Simulation summary

Crystal & Space group & Theory & net magnetization [μ_B/atom] \\
\hline
Ga2CrNpO8 & Cmmm & r²SCAN & 0.0 \\